crystal	system	theory	remark	standard reduction potential vs SHE [V]
the aqueous half-reaction [Ni(NH3)(H2O)5]³⁺ + e⁻ ⇌ [Ni(NH3)(H2O)5]²⁺	-	r2SCAN-D4/SMD//B3LYP-D4 with no outer waters and a literature proton hydration energy	the same calculation in ωB97M-V/SMD missed its lab check; the method's mean absolute error on like measurements is 0.26 V	2.53
the aqueous half-reaction [GeF2(OH)2(H2O)2] + 2 e⁻ ⇌ [GeOF2]²⁻ + 3 H2O	-	PBE0-D3(BJ)/SMD//B3LYP-D4 with 12 explicit outer waters	the method's mean absolute error on like measurements is 0.19 V	-0.56
electrode reaction [CuF2(H2O)4]⁺ + e⁻ = [CuF2(H2O)4] in aqueous solution	-	r2SCAN-D4/SMD//B3LYP-D4 with 12 explicit outer waters	the method's mean absolute error on like measurements is 0.30 V; a species often fell apart among outer waters; a structure keeps a stray imaginary mode	1.61
aqueous redox couple [TiF(H2O)5]³⁺/[TiF(H2O)5]²⁺, written as [TiF(H2O)5]³⁺ + e⁻ ⇌ [TiF(H2O)5]²⁺	-	PBE0-D3(BJ)/SMD//B3LYP-D4 with 12 explicit outer waters	the method's mean absolute error on like measurements is 0.19 V	0.76
aqueous half-reaction [Ce(C2H6O7P2)(H2O)7]²⁺ + e⁻ ⇌ [Ce(C2H6O7P2)(H2O)6]⁺ + H2O	ligand, in any protonation state: 1-hydroxyethane-1,1-diphosphonate	r2SCAN-D4/SMD//B3LYP-D4 with 12 explicit outer waters	the method's mean absolute error on like measurements is 0.30 V; Ce's f orbital was held fixed, which can move it by several kJ/mol	0.93
the aqueous half-reaction [TeOF3(OH)2]⁻ + 2 H⁺ + 2 e⁻ ⇌ [TeF3(OH)2]⁻ + H2O	-	r2SCAN-D4/SMD//B3LYP-D4 with 12 explicit outer waters	the method's mean absolute error on like measurements is 0.30 V	1.02
aqueous half-reaction [VOF(OH)2] + 2 H2O + H⁺ + e⁻ ⇌ [VOF(OH)(H2O)3]	-	ωB97M-V/SMD//B3LYP-D4 with 12 explicit outer waters	the method's mean absolute error on like measurements is 0.19 V; a species often fell apart among outer waters; a structure keeps a stray imaginary mode	1.13
aqueous half-reaction [TiOCl2(H2O)3] + e⁻ ⇌ [TiCl2(OH)2(H2O)2]⁻	-	ωB97M-V/C-PCM//B3LYP-D4 with no outer waters and a literature proton hydration energy	the same calculation in ωB97M-V/SMD missed its lab check; a structure keeps a stray imaginary mode	0.00
aqueous half-reaction [WO2F(OH)2(H2O)]⁻ + H⁺ + e⁻ ⇌ [WOF(OH)3]⁻ + H2O	-	LC-ωPBE-D3(BJ)/SMD//B3LYP-D4 with no outer waters	the same calculation in ωB97M-V/SMD missed its lab check; the method's mean absolute error on like measurements is 0.44 V	-0.27
one-electron reduction of aqueous [TiCl(OH)(H2O)4]²⁺ to [TiCl(OH)(H2O)4]⁺	-	ωB97M-V/SMD//B3LYP-D4 with no outer waters and a literature proton hydration energy	this method missed its lab check; the method's mean absolute error on like measurements is 0.49 V	1.06
aqueous half-reaction [Cu(C7H6N2)(H2O)5]²⁺ + e⁻ ⇌ [Cu(C7H6N2)(H2O)2]⁺ + 3 H2O	ligand, in any protonation state: benzimidazole	ωB97M-V/SMD//B3LYP-D4 with 12 explicit outer waters	the method's mean absolute error on like measurements is 0.19 V	0.16
2-electron reduction of aqueous [As(C6H4O2)(OH)4]⁻ to [AsO(C6H4O2)]⁻ with uptake of 2 H⁺ and loss of 3 H2O	ligand, in any protonation state: catecholate	ωB97M-V/SMD//B3LYP-D4 with 12 explicit outer waters	the method's mean absolute error on like measurements is 0.19 V	0.42
the aqueous half-reaction [WOF5]⁻ + H⁺ + e⁻ ⇌ [WF5(OH)]⁻	-	PBE0-D3(BJ)/SMD//B3LYP-D4 with 12 explicit outer waters	the method's mean absolute error on like measurements is 0.19 V; a species often fell apart among outer waters	-0.53
one-electron reduction of aqueous [Co(C5H7O2)(H2O)4]²⁺ to [Co(C5H7O2)(H2O)4]⁺	ligand, in any protonation state: acetylacetonate	r2SCAN-D4/SMD//B3LYP-D4 with no outer waters and a literature proton hydration energy	the same calculation in ωB97M-V/SMD missed its lab check; the method's mean absolute error on like measurements is 0.26 V	0.98
aqueous [TiCl(OH)3(H2O)2]⁰/⁻ redox couple	-	ωB97M-V/C-PCM//B3LYP-D4 with no outer waters and a literature proton hydration energy	the same calculation in ωB97M-V/SMD missed its lab check	-0.68
electrode reaction [Cu(H2PO4)2(H2O)4] + e⁻ = [Cu(H2PO4)2(H2O)]⁻ + 3 H2O in aqueous solution	ligand, in any protonation state: phosphate	r2SCAN-D4/SMD//B3LYP-D4 with no outer waters and a literature proton hydration energy	the same calculation in ωB97M-V/SMD missed its lab check; the method's mean absolute error on like measurements is 0.26 V	0.03
[VF5(OH)]⁻ + e⁻ ⇌ [VF5(OH)]²⁻ (aq)	-	LC-ωPBE-D3(BJ)/SMD//B3LYP-D4 with no outer waters and a literature proton hydration energy	the same calculation in ωB97M-V/SMD missed its lab check; the method's mean absolute error on like measurements is 0.44 V	1.60
the aqueous half-reaction [GeF(OH)5]²⁻ + 2 H⁺ + 2 e⁻ ⇌ [GeOF(OH)]²⁻ + 3 H2O	-	PBE0-D3(BJ)/SMD//B3LYP-D4 with 12 explicit outer waters	the method's mean absolute error on like measurements is 0.19 V	-0.25